Simulation summary

r2SCAN+rVV10 predicts that MgTiTe [P3m1] (remark: the magnetic order is undecided) has a highest magnetic moment on any atom of 0.99 μB, a saturation magnetisation μ_0M_s of 0.08 T and an absolute value of the spin polarization at E_F of 26 %. r2SCAN+U gives NaCoTaO4 [P4122] a highest magnetic moment on any atom of 2.54 μB, a saturation magnetisation μ_0M_s of 0.00 T and an energetic preference for ferromagnetism over the lowest-lying alternative ordering of -3 meV per magnetic atom. r2SCAN+U predicts that Cr2Si5O12 [C2/m] has a highest magnetic moment on any atom of 2.93 μB and a saturation magnetisation μ_0M_s of 0.00 T. DFT (r2SCAN) gives SrCo2NbN3 [Cmcm] (remark: the magnetic order is undecided) a highest magnetic moment on any atom of 1.83 μB, a saturation magnetisation μ_0M_s of 0.43 T, an absolute value of the spin polarization at E_F of 7 % and an energetic preference for ferromagnetism over the lowest-lying alternative ordering of 0.0 meV per magnetic atom. DFT (r2SCAN) predicts that K2CuMn2(SeH)Se3 [Aem2] has a highest magnetic moment on any atom of 4.14 μB, a saturation magnetisation μ_0M_s of 0.00 T and an energetic preference for ferromagnetism over the lowest-lying alternative ordering of -117 meV per magnetic atom. r2SCAN+rVV10 predicts that GdNbSiN4 [C2/c] has a highest magnetic moment on any atom of 6.89 μB, a saturation magnetisation μ_0M_s of 0.00 T and an energetic preference for ferromagnetism over the lowest-lying alternative ordering of -2 meV per magnetic atom. r2SCAN+U gives MnCrOF2 [P1] a highest magnetic moment on any atom of 4.26 μB, a saturation magnetisation μ_0M_s of 0.00 T and an energetic preference for ferromagnetism over the lowest-lying alternative ordering of -125 meV per magnetic atom. r2SCAN+U+rVV10 gives Sn3VO5 [P2_1/c] a highest magnetic moment on any atom of 1.49 μB, a saturation magnetisation μ_0M_s of 0.00 T and an energetic preference for ferromagnetism over the lowest-lying alternative ordering of -10 meV per magnetic atom.